DFT results

| crystal | case | method | remark | I_IR per cell (E ⊥ surface) [km/mol] |
|---|---|---|---|---|
| α-cristobalite SiO2(101) with a single-silanol density of 4.9 nm⁻² | band of the antisymmetric Si-C stretch of CH3 bonded to Si (mixed with the rock of CH3 bonded to Si; one mode per cell) at the reacting site before the step O-SiMe3* + ZnEt2 → O-ZnEt* + SiMe3Et (earlier: SiMe3(NMe2) binds at O-H and loses NMe2 as HNMe2), cell area 1.6 nm² | PBEsol | not checked against measurements; less sure, as it couples to atoms that were held | 0.3 |